DFT results

| Formula | Case | Theory | Result |
|---|---|---|---|
| intermediate in aqueous ClO⁻ oxidation of the Ge-Si bond in the GeH(OH)2-SiH3 SiGe cluster model | 3 further explicit waters, etchant at 1 mol/L, multistep oxidation; at this point: with the bond whole | ωB97M-V/SMD//B3LYP-D4 | Wiberg bond index of the Ge–Si bond to the leaving group 0.70; IAO-derived charge of the germanium center 0.78 e; leaving Si atom charge (IAO) 0.67 e |
| the second transition state in the aqueous oxidation of the Ge-Si bond of GeH(SiH3)2-SiH3 (a cluster model of SiGe) by H2O2 with HF | 3 further explicit waters, etchant at 1 mol/L, its parts already together, multistep oxidation; at this point: Ge-O forms, Ge-Si breaks, O-O breaks and 2 H transfers | ωB97M-V/SMD//B3LYP-D4 | Wiberg bond index of the Ge–Si bond to the leaving group 0.72; IAO-derived charge of the germanium center -0.15 e; leaving Si atom charge (IAO) 0.67 e; forming-bond Ge–O Wiberg index 0.14 |